Formula & Case & Theory & Remark & Result \\
\hline
amorphous multicomponent oxide with In, Ga and Zn cations in a mole ratio of 2:3:1 & O atom (bonded to 2 In and 1 Ga at 1.81 to 2.18 Å), quenched sample no. 4, free of defects & r²SCAN & such values missed their lab check; a learned potential made the glass & NQCC C_Q for ¹⁷O 5.20 MHz; EFG asymmetry parameter η 0.70 \\
single-layer AlInSSe$_2$ with the α-In$_2$Se$_3$ structure, layer sequence Se–Al–S–In–Se from the bottom & vs. polar structure (tetrahedral metal below), oppositely polarized structure, lattice relaxed separately & r²SCAN+rVV10 & not checked against measurements & total-energy difference E − E(polar) 336.40 meV per 5-atom cell \\
reaction CH3* → CH2* + H* on Si-terminated CoSi2(111) precovered with 5.4 CH3 per nm² & surface cell area 1.12 nm² & RPBE//rev-vdW-DF2 & not checked against measurements; the surface itself rearranges; the layer rearranges into a lower form than its reference & reaction energy with each species adsorbed separately 0.52 eV \\
silicon (100) surface in the 2×1 reconstruction with one iodine atom at each end of every dimer & etch step (*Si)2(*SiI)SiI + H2O(g) + H2O(g) → (*Si)2(*SiI)Si(OH) + HI(g) + H2O(g) (H2O replacing I, with a second H2O as the proton's relay), 1.18 nm² surface cell & RPBE//r²SCAN+rVV10 & r2SCAN+rVV10 missed its lab check on barriers; a higher saddle may lie on the way; includes the strain of a crowded layer & activation barrier relative to the adsorbed reactants 1.77 eV; E(TS) − E(separated reactants) 1.64 eV \\
interfacial Mo in the Cu(111)/N-TaN(0001) coincidence interface (N-terminated TaN, WC structure type) & solute coverage 1 atom per 0.66 nm², 4:3 coincidence cell, 30° rotation, TaN strained -0.6% and -0.6% & r²SCAN & this method missed its lab check; an idealized interface, with no sites tried inside the TaN; the two sides sheared, so it depends on the coverage; the fracture surfaces are metastable & Rice-Wang strengthening energy per solute atom (positive = strengthening, negative = embrittling), solute remaining on the TaN surface -0.87 eV; ΔW$_{sep}$/A, solute on the TaN fracture surface -0.21 J/m2 \\
amorphous Co$_{65}$Ta$_{35}$ (a-Co$_{65}$Ta$_{35}$) & rapidly quenched liquid, ferromagnetic starting configuration, no atomic motion, two spin channels as parallel conductors & LDA + Kubo-Greenwood on PBEsol geometries & the same calculation in PBEsol missed its lab check on glasses; spin mixing could raise it; from only two cells; a learned potential made the glass & ρ(T → 0) 144 μΩ·cm \\
pristine m-WO$_3$(001) & ordered monolayer of the phosphonic acid C6H6F9O3P (R-PO(OH)2 → RPO3H* + H*, R = 1H,1H,2H,2H-perfluorohexyl, H* on a surface anion), surface density 1.84 molecules per nm², 1 in each cell & r²SCAN+rVV10 on rev-vdW-DF2 geometries & not checked against measurements; protons moved, so the layer isn't quite the equation's product & SAM formation energy per molecule vs the unfunctionalized surface and gas-phase precursor (negative if exothermic) -2.71 eV \\
TiN/o-ZrO$_2$/TiN stack in short circuit ((001)-oriented Pca2_1 film, Ti-terminated (111) electrodes) & 8 cation planes thick, rock-salt TiN strained to fit the film, abrupt single-domain model, polarization counted from cubic fluorite, with 1/2 O removed and 1/2 F added for each outermost cation at its top interface, at the bottom electrode & TASK on r²SCAN+rVV10 geometries & the same calculation in r2SCAN+rVV10 missed its lab check; a band edge is near the Fermi level in r2SCAN+rVV10, so carriers may spill into the film; electrons in the film probably pin an interface's barrier; includes any change in the interface's bonding & change in electron Schottky barrier height on polarization reversal (P away from minus toward the electrode) 0.90 eV \\